DFT (r2SCAN) predicts that RbCu₂SiS₂F₃(100) (P4̄) has a surface energy per unit area of 0.58 J/m2. r2SCAN+U predicts that CsCuF₃ (cesium copper fluoride) (I4/mcm) has an incompressibility of 38 GPa.